First-principles data

We ran r²SCAN+rVV10 on the reaction N-H* + Al2Me6 → N-Al2Me5* + CH4 (first ligand exchange) on β-Si3N4(0001) with 6.0 NH2 and 6.0 NH per nm² (1.50 nm² cell) and found that its length of the new Al-N bond in the product is 1.77 Å.